First-principles data

When CCCCO on the (10-11) surface of ruthenium is calculated with rev-vdW-DF2, the net charge of the adsorbed species by Bader analysis is -1.09 e, the change in work function due to adsorption of one adsorbate per 0.93 nm² is 0.47 eV and the highest harmonic wavenumber of the adsorbate is 1700 cm⁻¹.

We ran rev-vdW-DF2 on Mo(C6H6)2 adsorbed on H-precovered Mo(110) with 11.4 H atoms per nm² (slab area 1.75 × 10⁻¹⁴ cm² per cell) and found that its net charge of the adsorbed species by Bader analysis is -0.55 e, its Δφ on adsorption is -0.90 eV and its highest harmonic wavenumber of the adsorbate is 3100 cm⁻¹.